First-principles data

1. Pb2ZnWO6 in Pnma: r2SCANh calculated minimum vertical gap between the valence and conduction bands 3.53 eV, calculated band gap with SOC 3.48 eV, mass density 9.57 g cm⁻³, ΔE vs. competing phases 36 meV atom⁻¹